First-principles data

formula; space group; case; functional; near-Fermi-level density of states (DOS, window half-width ≈ 0.4 eV) [states/eV per atom]
Pt₄PdCu₄; No. 139; Vac_Cu⁰ center, 27-atom cell; r²SCAN; 0.789
MoAl₅; No. 15; -; rev-vdW-DF2; 0.268